First-principles data

| Crystal | Symmetry | System | Theory | Remark | Result |
|---|---|---|---|---|---|
| Al<sub>2</sub>CTa<sub>3</sub>(110) surface | P4<sub>1</sub>32 | - | RPBE | - | RPBE adsorption energy of H -1.09 eV |
| Ni3Te | I4/mmm | (001) surface | RPBE | - | RPBE adsorption energy of H 0.01 eV |
| fluorite-type nickel disilicide(110) surface | - | - | RPBE | - | RPBE adsorption energy of H 0.27 eV; RPBE adsorption energy of CO -0.93 eV; H adsorption energy minus CO adsorption energy (RPBE) 1.20 eV |
| B<sub>2</sub>Ru<sub>2</sub>Th(111) surface | Fddd | slab: large | RPBE | - | RPBE adsorption energy of H -0.71 eV; RPBE adsorption energy of N -1.43 eV; RPBE adsorption energy difference E<sub>ads</sub>(H) − E<sub>ads</sub>(N) 0.71 eV |
| BaCa<sub>2</sub>O<sub>7</sub>Ru<sub>2</sub>(100) surface | Cmc2<sub>1</sub> | - | RPBE | - | RPBE adsorption energy of H -0.34 eV; RPBE adsorption energy of OH 0.20 eV; H adsorption energy minus OH adsorption energy (RPBE) -0.54 eV |
| Ba<sub>3</sub>PtTe<sub>2</sub>(100) surface | Fddd | - | RPBE | - | RPBE adsorption energy of H 0.20 eV |
| ZrZnIn | P63/mmc | (10-10) surface, slab: large | RPBE | - | RPBE adsorption energy of H -0.72 eV; RPBE adsorption energy of CO -1.52 eV; H adsorption energy minus CO adsorption energy (RPBE) 0.80 eV |
| AsPd<sub>3</sub>S<sub>5</sub>(001) surface | P2<sub>1</sub>/c | - | RPBE | relaxed again to a c axis 18% longer than its try's | RPBE adsorption energy of H -0.32 eV |
| MgPt<sub>6</sub>U(100) surface | P4/mmm | - | RPBE | - | RPBE adsorption energy of H -0.47 eV; RPBE adsorption energy of S -1.20 eV; RPBE adsorption energy difference E<sub>ads</sub>(H) − E<sub>ads</sub>(S) 0.73 eV |
| Au<sub>2</sub>Cd<sub>9</sub>Pd<sub>6</sub>Pt(313) surface | Cmmm | - | RPBE | - | RPBE adsorption energy of H -0.13 eV; RPBE adsorption energy of S -0.68 eV; RPBE adsorption energy difference E<sub>ads</sub>(H) − E<sub>ads</sub>(S) 0.54 eV |
| Hf<sub>6</sub>N<sub>8</sub>Ti(212) surface | P-1 | - | RPBE | - | RPBE adsorption energy of H -0.09 eV |
| RuZn<sub>3</sub>(112) surface | I4/mmm | - | RPBE | - | RPBE adsorption energy of H -0.29 eV; RPBE adsorption energy of S -1.11 eV; RPBE adsorption energy difference E<sub>ads</sub>(H) − E<sub>ads</sub>(S) 0.82 eV |
| Al<sub>5</sub>Ru<sub>4</sub>Ti(100) surface | Cmmm | slab: large | RPBE | - | RPBE adsorption energy of H -0.06 eV; RPBE adsorption energy of CO -0.57 eV; H adsorption energy minus CO adsorption energy (RPBE) 0.50 eV |
| C54 NbSi2 | Fddd | (001) surface, slab: large | RPBE | - | RPBE adsorption energy of H -0.24 eV |
| diplatinum silicide | I4/mmm | - | RPBE | −0.47 eV on another face | RPBE adsorption energy of H 0.03 eV |
| NiPd<sub>2</sub>(0001) surface | P-3m1 | slab: large | RPBE | - | RPBE adsorption energy of H -0.16 eV; RPBE adsorption energy of S -0.70 eV; RPBE adsorption energy difference E<sub>ads</sub>(H) − E<sub>ads</sub>(S) 0.54 eV |